r²SCAN run on As1 S1 Sc2 in #62 finished: ΔE_f = -1.82 eV/atom
band alignment (HSE06, as a correction to r2SCAN) run on β-lithium gallate(010) slab, atoms: as cut, against: ZnO finished: E_CBM − E_CBM(ZnO) at the HSE06 level = 2.33 eV, HSE06 hole injection barrier from ZnO = 0.23 eV, lower of the HSE06 electron and hole injection barriers from ZnO = 0.23 eV
r2SCAN+rVV10 run on PtSiSb in Pbca finished: net spin moment = 0.00 Bohr magnetons per atom
r2SCAN+rVV10 run on Cd1 Hg2 Te3(13-3) slab in #9 finished: E_surf = 0.30 J m⁻²
the RPA on the rivals' mixture (on r2SCAN's orbitals) run on Cu8 Ge1 in #139 finished: ΔE_RPA relative to the competing phase mixture = -9 meV atom⁻¹
r2SCAN+rVV10 run on Bi1 Cd2 P3 Si2 in #5 finished: volume = 23.5 Å³ per atom
r²SCAN run on Mn3 P4 V1 in #6 finished: ΔE_f = -0.64 eV/atom
an optimally tuned hybrid (PBE-based, with a spin-orbit correction) run on K3ReN3 in P21/c finished: excess of the minimum direct energy gap over E_g as predicted by the optimally tuned hybrid = 0.11 eV
the study of doping limits (r2SCAN, against HSE06's band edges) run on Hf2 Mg1 O5 in #63 finished: n-type doping limit (E_CBM − E_F) = 0.77 eV, p-type doping limit relative to the valence band maximum = 2.21 eV
r2SCAN+rVV10 run on SrPd2As2 in I4/mmm finished: volumetric mass density = 7.63 g/cm^3, energy above the convex hull of competing phases = -4 meV atom⁻¹, E_coh per atom = 4.24 eV/atom, total density of states (TDOS) at E_F = 0.36 per eV per atom
r²SCAN run on Be2 Mo1 Ta2(211) slab in #127 finished: WF = 4.49 eV
r2SCANh run on Ca1 Cd11 S16 Zn4 in #121 finished: volume = 24.1 Å³ per atom
r2SCAN with independent particles and HSE06's gap, where absorption reaches 1 per μm run on Cs2 S3 Si1 in #12, gap: HSE06, wavelength: 589, thickness: 500 (remark: 0.37 eV above the gap) finished: optical absorption edge taken at α = 1 μm⁻¹ = 4.41 eV
HSE06 run on As1 S1 Se2 in #1 finished: calculated bandgap = 0.86 eV
the study of a defect (r2SCAN+rVV10, along one configuration coordinate) run on trithiazyl trifluoride in #148, C_N finished: Huang-Rhys factor of the defect = 12.4, acceptor-related photoluminescence bandwidth (room temperature) = 0.608 eV
HSE06 run on Cs1 In1 P2 S7 in #5 finished: ΔE_f = -0.62 eV/atom
r²SCAN run on Dy1 P3 Pt4 in #123 finished: volumetric mass density = 13.03 g/cm^3, energy above the convex hull of competing phases = 321 meV atom⁻¹, total density of states (TDOS) at E_F = 0.44 per eV per atom
r²SCAN run on hafnium diarsenide in #62, S_i finished: binding energy of an extra sulfur atom to the host lattice = -2.80 eV, effective volume of one added sulfur atom = 29.5 Å³, total magnetic moment of the cell with one extra S atom relative to the pristine cell = 0.00 μB
r²SCAN run on Hf3Co2In3 in Cmcm finished: shear modulus = 28 GPa, Young's modulus = 78 GPa
r2SCAN+rVV10 run on Ag1 Cd1 F6 in #2 finished: ΔE_f = -1.54 eV/atom
r²SCAN run on Mo7 O48 Ru1 Sc16(100) slab in #69 finished: E_surf = 0.89 J m⁻²
r²SCAN run on Fe3 Ni12 Rh1 in #123 finished: net spin moment = 1.21 Bohr magnetons per atom
HSE06+D3 run on Bi3 In1 Te6 in #160 finished: calculated minimum vertical gap between the valence and conduction bands = 0.76 eV, volumetric mass density = 7.92 g/cm^3, energy above the convex hull of competing phases = 7 meV atom⁻¹
r2SCAN+rVV10 run on Br1 La5 Sb4(105) slab in #71 finished: WF = 3.18 eV